Computed values

Task: estimate the r²SCAN+rVV10 result for Pd5As3 in Pbam.
Answer: volume per atom 16.0 A^3/atom